First-principles data

1. ScTiBiAlO₆ [R3]: PBE (remark: doubtful: it includes the strain energy of another functional's geometry) energy relative to the composition-weighted average of Sc₂BiAlO₆ and Ti₂BiAlO₆ in their R3 forms 13.05 meV atom⁻¹